Computed values

Calculations on an unsupported (111) nanosheet comprising 6 cationic layers of orthorhombic Pca21-ZrO₂ (polar axis c, with 1 × (OH⁻ added on the positive face and H⁺ added on the negative face), doped with 1 Sr for Zr and 1 O vacancy per 46 Å² cell, dopants in the outermost cation layer at the polarization's positive face) with r2SCAN on r2SCAN+rVV10 geometries (remark: the same calculation in r2SCAN+rVV10 missed its lab check; includes a lasting rearrangement of the host; the doped film is only metastable with the dopants in the middle) yield a segregation energy from the film center, negative if favorable of -2.725 eV per Sr.